| Crystal | Space group | Method | Result | experiment |
|---|---|---|---|---|
| C₁₂H₁₈CdN₁₀O₁₀P₂ | P1̄ | r2SCAN+rVV10 | electron effective mass m* 10.00 m_e | - |
| CaZnOS | Cmc21 | DFT-r2SCAN | band-gap shift per unit pressure 55.5 meV/GPa; calculated band gap volume deformation potential -4.30 eV; calculated aV (lowest direct gap) -4.30 eV; bulk modulus −V(∂P/∂V) 77.5 GPa | - |
| CaAg2Al3 | P6/mmm | DFT-r2SCAN | orbital-resolved DOS at EF for Ca 3d (eV⁻¹ per Ca atom) 0.29; orbital-resolved DOS at EF for Ag 4d (eV⁻¹ per Ag atom) 0.045; orbital-resolved DOS at EF for Al 3p (eV⁻¹ per Al atom) 0.29 | - |
| Cu4 Ga4 Pd1 | I4/mmm | DFT-r2SCAN | orbital-resolved DOS at EF for Pd 4d (eV⁻¹ per Pd atom) 0.15; orbital-resolved DOS at EF for Cu 3d (eV⁻¹ per Cu atom) 0.092; orbital-resolved DOS at EF for Ga 4s (eV⁻¹ per Ga atom) 0.085; orbital-resolved DOS at EF for Ga 4p (eV⁻¹ per Ga atom) 0.28 | - |
| Ta7Fe6 | R-3m | DFT-r2SCAN | formation energy -0.09 eV atom⁻¹ | - |
| Sc3SeS2 | Immm | DFT-r2SCAN | ⟨q_Bader⟩(Sc) 1.61 e; ⟨q_Bader⟩(Se) -1.50 e; ⟨q_Bader⟩(S) -1.66 e | - |
| In1 O6 Os1 Sr2 | P2₁/c | DFT-r2SCAN | EFG Vzz (Sr) -4.46 ×10²¹ V/m²; asymmetry parameter η of the Sr EFG tensor 0.62; unsigned quadrupole coupling constant (QCC) of Sr 32.9 MHz; highest Sr NQR frequency 5.32 MHz; EFG Vzz (In) 0.83 ×10²¹ V/m²; asymmetry parameter η of the In EFG tensor 0.57 | - |
| C₁₀H₈Br₂CdCl₂N₂ | P2₁/c | r2SCAN + SOC | r2SCAN+SOC band gap 3.28 eV | - |
| Ca1 Mg12 | I4/mmm | DFT-r2SCAN | volume-normalised absorption cross-section of a small spherical particle in water over 400–700 nm 7.7 μm²/μm³; volume-normalised absorption cross-section of a small spherical particle in water over 700–1350 nm 1.9 μm²/μm³ | - |
| TaNi4P2 | P42/mnm | DFT-r2SCAN | reflectance at a wavelength of 450 nm 42 %; reflectance at a wavelength of 550 nm 45 %; reflectance at a wavelength of 633 nm 49 %; reflectance at a wavelength of 650 nm 49 % | - |
| Al3 Pt4 Sc1 Sr2 | P4̄m2 | DFT-r2SCAN | reflectance at a wavelength of 450 nm 45 %; reflectance at a wavelength of 550 nm 50 %; reflectance at a wavelength of 633 nm 62 %; reflectance at a wavelength of 650 nm 61 % | - |
| Al5 Au1 Pt1 Sr1 | Imm2 | DFT-r2SCAN | bulk resistivity times mean free path along the axis where the product is largest 19.8 ×10⁻¹⁶ Ω m² | - |
| As3 Hf1 O12 Ta1 | R3c | r2SCAN shifted to the HSE06 gap | long-wavelength refractive index 1.71; clamped-ion dielectric permittivity ε(∞) 2.91; refractive index n (λ = 589 nm) 1.73; Δn(λ → ∞) 0.001; birefringence value (Δn) at λ = 589 nm 0.001; Abbe number Vd 41 | - |
| Cu5 S2 Se1 | I4/mmm | r2SCAN+rVV10 | reflectance at a wavelength of 450 nm 38 %; reflectance at a wavelength of 550 nm 33 %; reflectance at a wavelength of 633 nm 33 %; reflectance at a wavelength of 650 nm 33 % | - |
| Ge1 La2 Pd3 Si4 | P4̄m2 | DFT-r2SCAN | EFG Vzz (La) -5.04 ×10²¹ V/m²; asymmetry parameter η of the La EFG tensor 0.72; unsigned quadrupole coupling constant (QCC) of La 25.1 MHz; highest La NQR frequency 5.09 MHz; EFG Vzz (Ge) -11.6 ×10²¹ V/m²; asymmetry parameter η of the Ge EFG tensor 0.00 | - |
| Ge1 Li4 O4 | Cmcm | DFT-r2SCAN | energy spacing of the two uppermost valence bands 0.00 eV | - |
| Cs1 I1 Mo1 O6 | Pna2₁ | DFT-r2SCAN | effective hole mass parallel to a 1.7 m_e; effective mass of holes in the c direction 5.4 m_e; mh* along b 7.1 m_e | - |
| K2 S3 | Cmc2₁ | r2SCAN+rVV10 | shear modulus 12.2 GPa; E-modulus 30.9 GPa; Poisson ratio 0.26; mass per unit volume 2.20 g/cc; bulk modulus −V(∂P/∂V) 21.2 GPa; Ranganathan–Ostoja-Starzewski anisotropy index 0.33 | density 2.1 g/cm³ |
| τ-MnAl | - | DFT-r2SCAN | logarithmic volume derivative of the magnetic moment 1.03; bulk modulus −V(∂P/∂V) 95.1 GPa | - |
| P7 Pd12 Sr2 | P3̄ | DFT-r2SCAN | ⟨q_Bader⟩(Sr) 1.39 e; ⟨q_Bader⟩(Pd) -0.08 e; ⟨q_Bader⟩(P) -0.25 e | - |
| La5 O7 Se6 V3 | Pmmn | DFT-HSE06 | electron effective mass m* 20.00 m_e | - |
| Al3 Ga1 La2 Pd4 | P4̄m2 | DFT-r2SCAN | CIELAB lightness L* 82; a* coordinate in CIELAB color space -1; b* 11; CIELAB chroma 11 | - |
| Ca2CuAl2 | Immm | DFT-r2SCAN | shear modulus 34.4 GPa; E-modulus 83.6 GPa; Poisson ratio 0.22; mass per unit volume 2.86 g/cc; bulk modulus −V(∂P/∂V) 48.7 GPa; Ranganathan–Ostoja-Starzewski anisotropy index 0.94 | - |
| Al3 Hf4 N3 Y2 | C2/c | DFT-r2SCAN | mean atomic volume 16.7 Å³ per atom | - |